HSE run on TaNiGe (space group P-62m, #189), neutral nickel antisite on the germanium site (Ni_Ge) (next to 6 Ni and 3 Ta), 27-atom host supercell, chemical potentials taken from the elemental phases (remark: doubtful: it includes the strain energy of another functional's geometry) finished: E_f = 0.5 eV
r2SCAN+D3(BJ) run on InGa4AlAs6 (space group Pm), neutral In vacancy, 48-atom cell, from the pure elements finished: E_f = 3.4 eV
HSE06+D3(BJ) run on In3Ga5Se4S4 (space group P1), neutral Se vacancy (site 1 of 4), 32-atom cell, from the pure elements (remark: doubtful: it includes the strain energy of another functional's geometry) finished: E_f = 2.5 eV
PET-OMat-S (machine-learned potential) run on GdCo2Si2 (space group I4/mmm), neutral Gd vacancy, 40-atom cell, from the pure elements finished: E_f = 3.9 eV